formula	symmetry	functional	calculated widest gap in the density of states around EF [eV]	calculated energy gap between occupied and unoccupied states [eV]
monoclinic Cd2HgSe3	#4	r2SCAN+D3(BJ)-ATM	0.458	0.458